strontium lanthanum gallate [#107], (100) face, t_film = 5.8 Å by HSE06 hybrid DFT => surface energy 1.2 J/m2
GaZr₃N [#63], point defect O_N, substituted fraction x = 1/6 by MACE-MPA-0 (machine-learned potential) => substitution energy -1.6 eV
AlSc₆Mg₅ [#65], point defect Sn_Mg (next to 6 Mg and 8 Sc), substituted fraction x = 1/15 by r2SCAN meta-GGA => lattice constant a 5.017 Å, lattice constant b 15.07 Å, lattice constant c 7.080 Å, mean distance from the doped site to its 14 nearest neighbours 3.313 Å, change in volume per atom -0.711 %
CoAuK₂O₄ [#38] by HSE06 hybrid DFT => lattice constant a 5.716 Å, lattice constant b 4.437 Å, lattice constant c 11.85 Å, density 4.397 g/cm³, mean distance to the nearest neighbour 2.058 Å, shortest distance between two atoms 1.820 Å
In₂Mg [#189], (101̄0) face, t_film = 19.4 Å by r2SCAN meta-GGA => work function 3.8 eV
Ti₂HfTe₆ [#162], 2D form, 2L by r2SCAN+SOC => density of states within about 0.2 eV of the Fermi level 0.413 states/eV per atom
NiNbTa [#69], (110) face, t_film = 6.3 Å by r2SCAN meta-GGA => surface energy 2.8 J/m2
Cr2Pd2C, (10-11) film, about 7 Å thick (on the ordered crystal's own axes) by PBEsol+DMFT => calculated band gap 0.0 eV
Lu₂CsBr₇ [#65] by r2SCAN meta-GGA => shear modulus (Hill average) 16.31 GPa, Young's modulus (Hill average) 41.60 GPa, Poisson's ratio (Hill average) 0.275, longitudinal speed of sound in a polycrystal 3.257 km/s, transverse speed of sound in a polycrystal 1.814 km/s, elastic Debye temperature 184.0 K
In₂CuPd₈ [#12], (100) face, t_film = 13.3 Å by r2SCAN+SOC => work function 4.5 eV
LaSr₂NaS₄ [#10], neutral point defect La_Sr (site 2 of 2), 32-atom cell, μi = μi(pure element) by r2SCAN meta-GGA => formation energy -0.1 eV
HfAl₆SrO₁₂ [#5], neutral point defect Va_Al (site 4 of 4), 40-site supercell by RS-DDH => calculated gap between filled and empty levels 2.709 eV, net spin moment of the cell 3 μB, largest spin moment on one atom 0.436 μB